Computed values

tetragonal intermetallic TaNi₆In (P4/mmm, #123) / DFT (r2SCAN) / magnetization M: 0.00 Bohr magnetons per atom
rhombohedral scandium indium oxide ScInO₃ (R3̄, #148) / hybrid DFT (HSE06) / magnetization M: 0.00 Bohr magnetons per atom